Formula	Case	Functional	Remark	Result
the reaction C2* → 2 C* on Al/Co-terminated CoAl(110) precovered with 6.6 AlCl per nm²	0.91 nm² cell	optB88-vdW//rev-vdW-DF2	the same calculation in rev-vdW-DF2 missed its lab check on clean surfaces' barriers	intrinsic activation energy of the surface step, from the adsorbed reactant 2.32 eV; activation barrier for the back reaction starting from separately adsorbed products 2.32 eV; difference in gas-referenced transition-state energy between the covered and clean surfaces (covered − clean) 1.24 eV
Ta(CH3)3Cl2* dissociation into Ta(CH3)3Cl* and Cl* on Al-terminated Al3Ta(110) with 17.9 preadsorbed Ta atoms per nm²	1.4 nm² surface supercell	RPBE//rev-vdW-DF2	it may split as it lands	intrinsic activation energy of the surface step, from the adsorbed reactant 0.12 eV
ligand-loss step Ti(cyclo[CCHCHCHCH])(ad) → cyclo[CCHCHCHCH](ad) + Ti(ad) on the N/Ti-terminated (100) facet of TiN	-	RPBE//rev-vdW-DF2	-	intrinsic activation energy of the surface step, from the adsorbed reactant 2.91 eV
dissociation SiHCl3* → SiHCl2* + Cl* on the mixed Ru/Si-terminated RuSi(110) surface (CsCl structure) precovered with 3.1 PF3 per nm²	0.97 nm² surface supercell	r2SCAN+rVV10//rev-vdW-DF2	the same calculation in rev-vdW-DF2 missed its lab check on clean surfaces' barriers; the path may rise further; only an estimate, as no saddle converged	intrinsic activation energy of the surface step, from the adsorbed reactant 0.38 eV; activation barrier for the back reaction starting from separately adsorbed products 1.15 eV; transition-state energy referenced to the vapour-phase reactant -0.13 eV
the reaction Al(N(CH3)2)2(dmap)* → Al(N(CH3)2)(dmap)* + N(CH3)2* on Al-terminated NiAl(100)	dmap: 1-dimethylamino-2-propoxide	RPBE//rev-vdW-DF2	-	intrinsic activation energy of the surface step, from the adsorbed reactant 0.69 eV; transition-state energy referenced to the vapour-phase reactant -0.51 eV
the reaction CHCHCCHCH* → CHCHCCHC* + H* on Al/Cu-terminated η2-CuAl(001) (axes b < c < a)	-	rev-vdW-DF2	this method missed its lab check	intrinsic activation energy of the surface step, from the adsorbed reactant 1.91 eV
SiHOC(CH3)(CHC(CH3)(O))* → acac* + SiH* on Co/Si-terminated CoSi2(110)	acac: acetylacetonate	RPBE//rev-vdW-DF2	the surface itself rearranges; only an estimate, as no saddle converged	intrinsic activation energy of the surface step, from the adsorbed reactant 0.33 eV
SiH4* → SiH3* + H* step on Si-terminated t-MoSi2(112) at a PF3 precoverage of 4.0 nm⁻²	1.24 nm² surface supercell	RPBE//rev-vdW-DF2	the surface itself rearranges; the layer rearranges into a lower form than its reference; an adsorbed state may be short-lived; the layer has a lower arrangement that the search missed; counts from the reactant's rearranged layer; the top may be too high, as its layer is in a higher form than the reactant's; the search may have missed a lower arrangement of the layer	intrinsic activation energy of the surface step, from the adsorbed reactant 1.04 eV
SiCl2CH3(ads) → CH3(ads) + SiCl2(ads) on C54-TiSi2(131), Si/Ti-terminated, Miller indices referred to axes a < b < c	-	RPBE//rev-vdW-DF2	-	intrinsic activation energy of the surface step, from the adsorbed reactant 1.70 eV
loss of one Cl atom from adsorbed SiClF2 to the Si/Ti-terminated Ti5Si3(0001) surface, leaving SiF2* and Cl*	-	r2SCAN+rVV10//rev-vdW-DF2	the same calculation in rev-vdW-DF2 missed its lab check; run without spin, with rev-vdW-DF2's change with spin added; the program warned about an electronic state	intrinsic activation energy of the surface step, from the adsorbed reactant 0.83 eV
reaction Ni(iPr-dad)2* → Ni(CH3CH(CH3)NCHCHNC(CH3)CH3)(iPr-dad)* + H* on Ni/Si-terminated NiSi(111) precovered with 3.9 I per nm²	1.54 nm² cell, iPr-dad: 1,4-diisopropyl-1,4-diazabutadiene	RPBE//rev-vdW-DF2	the reactant is unbound in this method, so this means little	intrinsic activation energy of the surface step, from the adsorbed reactant 1.76 eV
the reaction RhCl3* → RhCl2* + Cl* on Al/Rh-terminated RhAl(110) precovered with 15.8 Rh per nm²	1.01 nm² cell	rev-vdW-DF2	this method missed its lab check on clean surfaces' barriers; the surface itself rearranges; it may split as it lands	intrinsic activation energy of the surface step, from the adsorbed reactant 0.20 eV
reaction Cu(hfac)(vtms)* → Cu(hfac)* + vtms* on Al-terminated θ-CuAl2(001) precovered with 21.9 Cu per nm²	1.83 nm² cell, hfac: hexafluoroacetylacetonate, vtms: vinyltrimethylsilane, SiC5H12	r2SCAN+rVV10//rev-vdW-DF2	the same calculation in rev-vdW-DF2 missed its lab check on clean surfaces' barriers; the surface itself rearranges; the layer rearranges into a lower form than its reference; it may split as it lands; counts from the reactant's rearranged layer; the layer is metastable	intrinsic activation energy of the surface step, from the adsorbed reactant 0.18 eV
reaction Co(iPr-amd)2* → Co(CH3CH(CH3)NC(CH3)NC(CH3)CH3)(iPr-amd)* + H* on Co/Si-terminated CoSi(100) precovered with 10.2 H per nm²	1.56 nm² cell, iPr-amd: N,N'-diisopropylacetamidinate	optB88-vdW//rev-vdW-DF2	the same calculation in rev-vdW-DF2 missed its lab check on clean surfaces' barriers; close to its periodic image, so may depend on the cell's size; the barrier may be far too high, as the path may not begin at the reactant's lowest pose	intrinsic activation energy of the surface step, from the adsorbed reactant 0.87 eV
Mo(cyclo[CCHCHCHCHCH])(C6H6)* → Mo(C6H6)* + cyclo[CCHCHCHCHCH]* on Si-terminated Mo5Si3(110)	-	RPBE//rev-vdW-DF2	-	intrinsic activation energy of the surface step, from the adsorbed reactant 0.98 eV
Ni(CH2CHCH2)2* → Ni(CH2CHCH2)(CH2CHCH)* + H* on Si-terminated NiSi2(111) with 15.6 Si/nm² preadsorbed	1.15 nm² surface supercell	r2SCAN+rVV10//rev-vdW-DF2	the same calculation in rev-vdW-DF2 missed its lab check on clean surfaces' barriers; the surface itself rearranges; the layer rearranges into a higher form than its reference, and a lower one may exist	intrinsic activation energy of the surface step, from the adsorbed reactant 1.38 eV; transition-state energy referenced to the vapour-phase reactant -0.67 eV; difference in gas-referenced transition-state energy between the covered and clean surfaces (covered − clean) 1.12 eV
the reaction Zr(CH3)2(Cp)* → Zr(CH3)2* + (Cp)* on Al-terminated D023-ZrAl3(110)	-	optB88-vdW//rev-vdW-DF2	the same calculation in rev-vdW-DF2 missed its lab check; a much lower path may exist; DFT didn't follow the whole path	intrinsic activation energy of the surface step, from the adsorbed reactant 1.95 eV
reaction Ru(EtCp)2* → Ru(cyclo[C(CHCH3)CHCHCHCH])(EtCp)* + H* on Al-terminated RuAl(100) precovered with 14.9 Al per nm²	1.61 nm² surface supercell	RPBE//rev-vdW-DF2	the barrier may be too high, as the path starts above the reactants' lowest state; the layer is metastable; only an estimate, as no saddle converged; the reactant is unbound in this method, so this means little	intrinsic activation energy of the surface step, from the adsorbed reactant 1.72 eV
elementary step N2O* → N2* + O* on CH2CHCH2-covered Ir(111) with 2.9 preadsorbed CH2CHCH2 per nm²	1.03 nm² surface supercell	rev-vdW-DF2	this method missed its lab check on clean surfaces' barriers	intrinsic activation energy of the surface step, from the adsorbed reactant 0.02 eV; activation barrier for the back reaction starting from separately adsorbed products 1.93 eV; transition-state energy referenced to the vapour-phase reactant -0.95 eV; difference in gas-referenced transition-state energy between the covered and clean surfaces (covered − clean) -0.43 eV
*CH2C(O)O → *CHC(O)O + *H over Pt(111)	-	RPBE//rev-vdW-DF2	-	intrinsic activation energy of the surface step, from the adsorbed reactant 0.44 eV
reaction Sc(Me-amd)Cp2* → Sc(CH3NC(CH3)NCH2)Cp2* + H* on Al/Sc-terminated Al3Sc(111) precovered with 6.9 CH3 per nm²	2.03 nm² cell, Me-amd: N,N'-dimethylacetamidinate	RPBE//rev-vdW-DF2	the reactant is unbound in this method, so this means little	intrinsic activation energy of the surface step, from the adsorbed reactant 2.19 eV
the reaction CH3OH* → CH3* + OH* on Ru(10-15) precovered with 1.8 (EtCp) per nm²	1.69 nm² cell	r2SCAN+rVV10//rev-vdW-DF2	the same calculation in rev-vdW-DF2 missed its lab check on clean surfaces' barriers; only an estimate, as no saddle converged	intrinsic activation energy of the surface step, from the adsorbed reactant 0.51 eV; activation barrier for the back reaction starting from separately adsorbed products 2.03 eV
the reaction CH3CH(CH3)O* → CH3C(CH3)O* + H* on Co(0001)	-	rev-vdW-DF2	this method missed its lab check	intrinsic activation energy of the surface step, from the adsorbed reactant 0.87 eV
NH3* dissociation into NH2* and H* on Si-terminated TaSi2(10-12) with 7.9 preadsorbed N atoms per nm²	1.53 nm² surface supercell	RPBE//rev-vdW-DF2	the surface itself rearranges; the barrier may be too high, as the path starts above the reactants' lowest state; the layer rearranges into a higher form than its reference, and a lower one may exist; the search may have missed a lower arrangement of the layer; may include a further rebuilding of the surface	intrinsic activation energy of the surface step, from the adsorbed reactant 1.37 eV; activation barrier for the back reaction starting from separately adsorbed products 2.19 eV